First-principles data

formula, space group, case, functional, remark, result
diamond cubic silicon, -, "Hf_Si center, charge state 0, optimized geometry with off-center Hf, 1E20 defects/cc", PBEsol (partly with r²SCAN force constants) + T-matrix and Boltzmann transport, "the same calculation in r2SCAN missed its lab check; from a small supercell, whose images affect the defect strongly", phononic thermal conductivity kph at 200 K 50.5 W m-1 K-1; phononic thermal conductivity kph at 400 K 31.3 W m-1 K-1; phononic thermal conductivity kph at 600 K 23.5 W m-1 K-1
quartz (silica), "P3_221, #154", "Cd_Si center, charge-state-specific ground-state geometry", HSE06 hybrid DFT, the supercell may bias an open shell's anisotropy; not checked against measurements, "variation in defect formation energy with Fermi level at the top of the valence band, charge state -1, isotropic volume change of -1.5% 81 meV; variation in defect formation energy with Fermi level at the top of the valence band, charge state -1, isotropic volume change of +1.5% -82 meV; formation enthalpy change of the defect in charge state -1 with -2% equibiaxial strain in the (001) plane, Fermi energy at the valence-band edge 234 meV; change in defect formation energy at -1% strain under uniaxial stress along [100] for charge state -1, most favorable orientation, Fermi level at the VBM 1 meV; change in defect formation energy at +1% strain under uniaxial stress along [100] for charge state -1, most favorable orientation, Fermi level at the VBM -100 meV"
AlSb3Zr5, "P6_3/mcm, #193", r2SCAN lattice parameters and atomic positions, r²SCAN + spin-orbit coupling + Boltzmann transport with a constant relaxation time, the same calculation in r2SCAN missed its lab check on Hall coefficients for a constant mean free path, "weak-field ordinary Hall coefficient at 295 K with the magnetic field along the a axis -1.80 ×10⁻¹⁰ m³/C; ordinary Hall resistivity per unit field ρH/B at 295 K for weak B along c (negative for electron-like conduction) -11.6 ×10⁻¹⁰ m³/C; ordinary Hall coefficient R0 in the weak-field limit at 295 K, averaged over directions (negative for electron-like carriers) -5.08 ×10⁻¹⁰ m³/C"
epsilon1-copper germanide, -, "(011) top surface, in-plane current perpendicular to [100], single crystal, fully diffuse surfaces, setting with a < b", r²SCAN + a Boltzmann size-effect model, not checked against measurements; its bulk resistivity comes from a calculation that missed its lab check, "ρ_film (5 nm, 295 K) 17.5 μΩ·cm; ρ_film (10 nm, 295 K) 12.9 μΩ·cm; ρ_film (20 nm, 295 K) 10.4 μΩ·cm"
SiO2/4H-SiC(1-100) interface, -, C atom (bonded to 3 Si at 1.78 to 1.81 Å; 1.9 Å from the defect's centre; 1.2 Å into the 4H-SiC from the interface) at interstitial H (charge -1; 0.6 Å into the amorphous SiO2 from the interface) in a stack, HSE06 ΔSCF, "atoms' shifts narrowly missed their lab check; one small model of the interface; the H stays a proton, with its electrons on the stack's own atoms", C 1s binding energy shift with respect to the same atom without the defect -3.55 eV
short-circuited LaNiO3(001)/ZrO2(001)/LaNiO3(001) capacitor with a polar Pca2_1 film and NiO2-terminated electrodes, -, "8 cation planes thick, cubic perovskite LaNiO3 strained to fit the film, abrupt single-domain model, polarization counted from cubic fluorite", r²SCAN+rVV10, "the same calculation in HSE06 missed its lab check; the electrode is strained by up to 5.7%; an electrode reconstructed; carriers spilled into the film in r2SCAN+rVV10, so barriers and fields reflect a pinned band edge, not the interface", electron SBH at the interface on the tail side of the polarization vector 4.44 eV; n-type Schottky barrier with polarisation pointing towards the interface 4.04 eV; hole injection barrier at the electrode from which the polarization points away -0.02 eV; depth of the valence-band maximum below the electrode Fermi level (P toward the interface) 0.38 eV
isolated neutral O–In diatomic system, -, lowest-lying electronic state obtained, scalar-relativistic r²SCAN, -, energy spacing of the two most stable electronic configurations identified at an interatomic distance of 0.25 Å 0.56 eV; energy spacing of the two most stable electronic configurations identified at an interatomic distance of 0.3 Å 0.54 eV; energy spacing of the two most stable electronic configurations identified at an interatomic distance of 0.35 Å 0.90 eV; energy spacing of the two most stable electronic configurations identified at an interatomic distance of 0.45 Å 0.42 eV; energy spacing of the two most stable electronic configurations identified at an interatomic distance of 0.5 Å 0.11 eV; energy spacing of the two most stable electronic configurations identified at an interatomic distance of 0.6 Å 0.17 eV
"amorphous multicomponent oxide with In, Ga and Zn cations in a mole ratio of 1:1:4", -, "O atom (neighbours Zn at 1.93 Å (which has 4 O), Zn at 1.95 Å (4 O), Zn at 1.99 Å (4 O), Zn at 2.03 Å (3 O); 2.96 Å from the defect) at an O vacancy (charge 0; the missing O was bonded to 1 In, 1 Ga and 1 Zn; nearest metals In at 1.1 Å, Zn at 1.8 Å, Ga at 2.9 Å, Zn at 3.1 Å and Zn at 3.3 Å), broadening width 1 eV, energies corrected to reproduce the experimental peak in ZnO", r²SCAN with half a core hole, such values missed their lab check; a learned potential made the glass, leading-edge position of the O K-edge XAS at σ_abs = 0.25 Mb 531.69 eV; spectral centroid Ec of the oxygen K-edge absorption in the range 528 to 548 eV 538.73 eV; O K-edge absorption peak energy (single peak) 536.9 eV
copper ditelluride (CuTe2), "Pa-3, #205", r2SCAN lattice parameters and atomic positions, r²SCAN + Boltzmann transport with a constant mean free path, not checked against measurements, "relative resistivity change in a transverse magnetic field (orbital effect, averaged over three axes, B times mean free path of 100 T nm) 1.7 %; relative resistivity change in a transverse magnetic field (orbital effect, averaged over three axes, B times mean free path of 1000 T nm) 48 %; orbital Δρ/ρ (B ∥ I, three-axis average, Bℓ = 100 T nm) 0.88 %; orbital Δρ/ρ (B ∥ I, three-axis average, Bℓ = 1000 T nm) 11 %"
a free-standing (001) film of 2 cation layers cut from antipolar orthorhombic (Pbca) HfO2, -, "indexed on a 10.0 × 5.2 × 5.0 Å cell, bare", r²SCAN+rVV10, "this method missed its lab check; the film left that phase as it relaxed, and what it became depends on the search", percent change in the distance between cation planes 1 and 2 with respect to the bulk (counting inward from each surface and averaging the two) 9.2 %
gas-phase reaction cyclo[C(CH2CH3)(SiI3)CHCHCHCH] → cyclo[C(CHCH3)CHCHCHCH] + SiHI3, -, -, ωB97M(2)//PBE0-D3(BJ), the same calculation in ωB97M-V missed its lab check on main-group barriers, ΔH‡ at 298 K for one step 300.8 kJ/mol
zinc-blende GaAs, F-43m, "vacancy of As next to interstitial H, charge -1, spin 1/2, about C1 symmetry, nucleus: As with 4 Ga at 2.44 to 2.49 Å, 2.49 Å from the atom with the most spin", PBEsol on HSE06 geometries, this charge is never the stable one, arsenic-75 quadrupolar coupling constant CQ -22.1 MHz; spin density integrated over the atom's Voronoi cell 0.071 electrons
clean monoclinic ZrO2(-111) surface, -, "etch step CH3F(g) → CH3 (on 1 O) + F (on 1 Zr) (CH3F breaking its C-F bond), 1.33 nm² surface cell", r²SCAN+rVV10, not checked against measurements, "E(TS) − E(adsorbed state) 1.48 eV; TS energy relative to separated reactants 0.74 eV; reverse activation barrier, Ea,rev 2.68 eV"
the aqueous cleavage of the B-O bond of BF2-OSi(OH)3 (a cluster model of borosilicate glass) by water (helped by H3PO4), -, "3 further explicit waters, etchant at 1 mol/L, associative path", PBE0-D3(BJ)/SMD//B3LYP-D4, this method missed its lab check; the change with temperature is unreliable, "log₁₀(k_TST/s⁻¹) per bond (80 °C, [etchant] = 1 M) 6.4; log₁₀(k_TST/s⁻¹) per bond (160 °C, [etchant] = 1 M) 7.8"
"freestanding Hf0.5Zr0.5O2 membrane with (001) faces and 6 cation layers, derived from the monoclinic P21/c polymorph", -, "alternating Hf/Zr planes, 2 extra O in peroxide form per face per 27 Å² cell", r²SCAN+rVV10, the same calculation in HSE06 missed its lab check; the k-mesh can miss a band edge, depth of the bulk valence band maximum below the higher of the two surface vacuum levels 8.84 eV; ionisation potential from the bulk valence band maximum at the lower-vacuum-level face 8.81 eV
a-Ta2O5, -, "one Ar atom, diffusion bottleneck of a single cell, in an Ta5O5 ring, centered 0.56 Å from the closest atom of the guest-free glass, closest contact d(Ar–O) = 2.55 Å", transition-state theory on r²SCAN+rVV10, not checked against measurements; a learned potential made the glass; bonds of the glass change; uncertain by an order of magnitude or more; a real film may be far more permeable, "log10 permeability coefficient (mol m⁻¹ s⁻¹ Pa⁻¹) for that cell at 25 °C, dilute gas -64.3; log10 permeability coefficient (mol m⁻¹ s⁻¹ Pa⁻¹) for that cell at 200 °C, dilute gas -45.9; log10 permeability coefficient (mol m⁻¹ s⁻¹ Pa⁻¹) for that cell at 400 °C, dilute gas -36.6"
reaction 3 Mo(PF3)6(g) + 2 SiH2Cl2(g) → Mo3Si(s) + SiCl4(g) + 18 PF3(g) + 2 H2(g), -, -, optB88-vdW//rev-vdW-DF2, "this method missed its lab check, putting depositions too far uphill", "reaction energy (electronic) 8.31 eV; free energy change of the reaction at 200 °C, 1 bar of each gas -5.24 eV; free energy change of the reaction at 300 °C, 1 bar of each gas -7.77 eV; free energy change of the reaction at 400 °C, 1 bar of each gas -10.26 eV"
third transition state in the aqueous cleavage of the Sn-O bond of Sn(OH)3-OSn(OH)3 (a cluster model of SnO2) by HO2⁻ (keeping its O-O bond), -, "3 further explicit waters, etchant at 1 mol/L, a path on which the metal first binds the new group; at this point: Sn-O breaks", ωB97M-V/SMD//B3LYP-D4, -, Wiberg bond index of the Sn–O bond to the leaving group 0.04; partial charge on the central Sn from IAO population analysis 1.93 e; IAO charge on the leaving O -0.92 e
isolated neutral Na–Xe diatomic system, -, "energies in the center-of-mass system, collision at zero impact parameter, lowest state found", scalar-relativistic Hartree-Fock, not checked against measurements, closest-approach distance at 1 eV 2.530 Å; closest-approach distance at 3 eV 2.141 Å; closest-approach distance at 10 eV 1.748 Å; closest-approach distance at 30 eV 1.380 Å; closest-approach distance at 100 eV 1.024 Å; closest-approach distance at 300 eV 0.776 Å
gas-phase reaction P(NMe2) → P + NMe2, -, -, r²SCAN-D4//PBE0-D3(BJ), not checked against measurements, bond dissociation enthalpy at 298 K 264.2 kJ/mol
gas-phase reaction Zr(NMe2)3(OiPr) → Zr(NMe2)3(OH) + propene, -, -, CCSD(T)//PBE0-D3(BJ), not checked against measurements, "enthalpy of activation, ΔH‡, at T = 298 K for one step 274.1 kJ/mol"
pristine (0001) face of the α polymorph of Al2O3, -, "ordered monolayer of the phosphonic acid C11H23O3P (R-PO(OH)2 → RPO3H* + H*, R = undec-10-enyl, H* on a surface anion)", r²SCAN+rVV10 on rev-vdW-DF2 geometries, "not checked against measurements; a small difference, which magnifies errors; at one density or more, protons moved, so the layer isn't quite the equation's product; at one density or more, includes a rearrangement of the surface", energy change per molecule added on taking the packing density from 2.56 to 3.41 per nm² (negative if energy is released) -2.2 eV; energy change per molecule added on taking the packing density from 3.41 to 5.11 per nm² (negative if energy is released) -4.6 eV
amorphous InGaZnO4 of low density (5.53 g/cm³), -, "Zn atom (bonded to 5 O; to 4 O without the defect; 2.89 Å from the defect) at interstitial H (charge +1; as a hydroxyl; nearest metals Zn at 2.5 Å, In at 2.6 Å, Zn at 2.6 Å, Ga at 2.7 Å and Zn at 2.9 Å)", r2SCAN meta-GGA, "such values missed their lab check; a learned potential made the glass; the structure isn't a minimum in HSE06; includes a lasting rearrangement of the glass; the sign means little, as η is near 1", ⁶⁷Zn quadrupole coupling constant (C_Q) -19.6 MHz; ηQ 0.91
SrF2(111), -, "reaction SrH* + F* + H2(g) → SrH2* + HF(g) at a top Sr atom (originally bonded to 7 F), 1.29 nm² cell", r²SCAN+rVV10, not checked against measurements, reaction energy of the ligand's uptake 2.53 eV